DFT results

| Formula | Space group | System | Functional | Remark | Result |
|---|---|---|---|---|---|
| 4H-carborundum | - | Cl-for-C substitution, C(h) site, total magnetization 1 μ_B (q = 0) and 0 μ_B (q = -1) | DFT-HSE06 | such barriers missed their lab check, and real ones can be far lower | classical electron capture barrier at charge 0 from the configuration coordinate diagram 0.01 eV; activation barrier for capture of an electron at charge 0, Marcus model 0.02 eV |
| SiH₂* → SiH* + H* on Ru(101̄1) | - | - | harmonic transition-state theory on RPBE//rev-vdW-DF2 | - | base-10 logarithm of the forward reaction rate constant in s⁻¹ at 200 °C 13.0; base-10 logarithm of the forward reaction rate constant in s⁻¹ at 300 °C 13.0; base-10 logarithm of the forward reaction rate constant in s⁻¹ at 400 °C 13.1; lg(k_rev/s⁻¹) at 300 °C, site-normalised, unit coverages 6.0 |
| SiF₂ adsorbed on Ir(111)-(2×2)-O with 0.25 ML O in fcc hollows | - | non-dissociative adsorption, θ = 0.98 nm⁻² | r2SCAN+rVV10 | not checked against measurements; a bond of the surface opens | Ead (negative values indicate attraction to the surface) -3.98 eV |
| coherently strained Ti on Pd(110) | - | - | RPBE | the same calculation in r2SCAN+rVV10 missed its lab check on wetting; the program warned about an electronic state; the slab's magnetism may be an artefact | wetting energy per atom for monolayer 1 (relative to unstrained bulk metal, negative if wetting is favorable) -0.94 eV; Δγ for the first monolayer, bulk-metal reference -1.34 J m-2; per-atom atomization energy of the first adsorbed monolayer, to free atoms and the bare substrate 5.75 eV; subsurface burial energy of the first monolayer, per atom (negative if burial is favored) -0.89 eV |
| diamond cubic Si | Fd-3m | Ni on Si's site, charge +1, spin 1/2, about C3v symmetry, nucleus: Si with 1 Ni at 2.29 Å and 3 Si at 2.35 to 2.39 Å, 2.29 Å from the atom with the most spin, mean of 3 alike | DD-PBE0 on HSE06 geometries | sensitive to the k-mesh; rough, as it's sensitive to the k-mesh; the isotropic part lacks core polarization | isotropic part of the ²⁹Si hyperfine tensor -7.50 MHz; anisotropic ²⁹Si hyperfine constant b (A∥ = a + 2b) -3.34 MHz |
| non-crystalline HfO₂ with 6.7 surface OH groups per square nanometer | - | reaction HfCl4 → HfCl3* + Cl* at a full inhibitor layer of ethanethiol (bound by EtSH + OH* → C2H5S* + H2O; 3.3 per nm²), in-plane cell area 1.19 nm² | optB88-vdW//r2SCAN+rVV10 | not checked against measurements; one patch of a glass that a learned potential made | ΔEr for forming the adsorbed products from the non-interacting reactants -1.18 eV |
| interstitial oxygen impurity at the Σ3 (111)[11̄0] symmetric tilt grain boundary in body-centered cubic molybdenum | - | uniaxial tensile strain along the GB normal at 0 K with fixed transverse dimensions, one oxygen atom per 0.17 nm² of GB, bicrystal of 30 sites, 4.5 Å wide at its narrowest, 14 Å between GBs | RPBE | not checked against measurements; usually a few % past an instability | ideal strength in tension, taken as the highest normal stress 17.5 GPa |
| AlEt3 adsorbed on β-Si3N4(0001) with 6.0 OH and 6.0 NH per nm² | - | non-dissociative adsorption, θ = 0.67 nm⁻² | rev-vdW-DF2//r2SCAN+rVV10 | not checked against measurements; counts from the monomer, though the vapour can be largely dimers; the surface is metastable, as it has a lower form | Ead (negative values indicate attraction to the surface) -1.06 eV |
| polar o-phase of Hf₀.₅Zr₀.₅O₂ (Pca2_1) with Sn substituting 6.25% of the cations and 3.12% of the O sites left vacant without charge compensation | - | 0 GPa, Hf₁₅Zr₁₅Sn₂O₆₂ quasirandom supercell, single configuration | r2SCAN+rVV10 | - | CN_eff(Sn) 4.8; average bond length lav of Sn 2.269 Å; CN_eff(Hf) 6.6; average bond length lav of Hf 2.125 Å; CN_eff(Zr) 6.6; average bond length lav of Zr 2.139 Å |
| GeSi3 | P-4m2 | Sb on Si's site, an ordered alloy, on the 2g site with 2 Si + 2 Ge neighbours at a mean 2.38 Å | DD-RSH-CAM | a further charge may be stable; this method missed its lab check | highest stable charge state 1 e; lowest thermodynamically stable charge state 0.00 e |
| Si:Al (Fd-3m, [Al] = 2.3×10²⁰ cm⁻³, 0.463% of Si sites) | - | non-SOC calculation, ordered array of neutral impurities, host at its undoped r2SCAN lattice constants | TASK on r2SCAN geometries | not checked against measurements | εv − εF for the undoped host with a jellium background at matched hole concentration 0.133 eV |
| aluminium nitride | - | H interstitial defect, in the lowest-lying minimum on its diffusion path | DFT-HSE06 | a rival form or path lies close; not checked against measurements | lowest principal value of the force dipole tensor at defect charge q = +1, Fermi level at the top of the valence band (positive when it dilates the crystal) 3.3 eV; intermediate principal component of the defect elastic dipole in charge state +1, Fermi energy at the valence-band maximum, positive for a defect that expands the host 3.3 eV; maximum principal elastic dipole, charge +1, EF − E_VBM = 0 (positive for expansion) 13.4 eV |
| the gas-phase dissociative electron attachment e⁻ + SnH3Br → SnH2Br + H⁻ | - | - | B2GP-PLYP-D3(BJ)//ωB97X-D3(BJ) | not checked against measurements | thermodynamic energy threshold E_thr at 0 K 2.53 eV |
| non-crystalline TiO₂ with 4.1 surface OH groups per square nanometer | - | (cyclopentadienyl)tris(dimethylamido)hafnium adsorbed, at a gas pressure of 10 Pa, in a 1.46 nm² simulation cell | transition-state theory on HSE06-D3(BJ)//r2SCAN+rVV10 | not checked against measurements; one patch of a glass that a learned potential made; the adsorbed molecule has a nearly broken bond | log₁₀ of the equilibrium fractional surface coverage of the undissociated molecule at 250 °C, reactions excluded -0.6 |
| hydroxylated m-ZrO₂(1̄11) with 4.5 bridging OH/nm² | - | tricarbonyl(trimethylenemethane)ruthenium adsorbed on a full inhibitor layer of butanethiol (bound by BuSH + OH* → C4H9S* + H2O; 3.0 per nm²), at a gas pressure of 10 Pa, in a 1.33 nm² simulation cell | transition-state theory on rev-vdW-DF2//r2SCAN+rVV10 | not checked against measurements; with estimated vibrations | log₁₀ of the equilibrium fractional surface coverage of the undissociated molecule at 250 °C, reactions excluded -8.4 |
| bare C54 TiSi₂(001) surface | - | reaction BuSH → SBu* + H* (by S-H scission; BuSH = butanethiol), at a gas pressure of 10 Pa, in a 1.57 nm² simulation cell | transition-state theory on rev-vdW-DF2//r2SCAN+rVV10 | this method missed its lab check on sticking probabilities; assumes that the H is carried off; the slab has a lower form | log10(r_net / s⁻¹) per site at 150 °C, competing reactions neglected 4.4; log10(r_net / s⁻¹) per site at 250 °C, competing reactions neglected 4.4; log10(r_net / s⁻¹) per site at 350 °C, competing reactions neglected 4.3; log10(r_net / s⁻¹) per site at 450 °C, competing reactions neglected 4.3 |